B2 CoGa [Pm-3m] (+2.25% shear strain between [001] and [110]) was studied in AM05, where its electronic density of states near the Fermi level (within about 0.2 eV) equals 0.699 states/eV per atom, its Fermi-surface average of vF equals 2.695 10⁵ m/s, its ΔE vs. the undeformed cell equals 2.386 meV atom⁻¹ and its tangential stress equals 2.984 GPa. Within HSE06+D3, selenium(IV) oxide [#26] (uniaxially strained by +1% along [010]) is found to have a calculated lowest direct bandgap of 5.548 eV.